Calculated properties

Al₂Fe₅W (space group R3̄m)
functional: revTPSS
remark: the magnetic order is undecided
magnetic moment per atom: 0.50 μ_B/atom